Calculated properties

DFT-PBEsol gives Ga12P6BiSb4As (No. 8) a mean distance between the gallium site and the 4 closest atoms of 2.498 Å.

DFT (LDA) gives Cu2Ga2SSe3 (No. 5) a mean distance between the gallium site and the 4 closest atoms of 2.379 Å.

DFT (r2SCAN) predicts that GaAl5PAs5 (No. 8) has a mean distance between the gallium site and the 4 closest atoms of 2.450 Å.

DFT-PBEsol gives Ga4PSb2As (No. 6) a mean distance between the gallium site and the 4 closest atoms of 2.526 Å.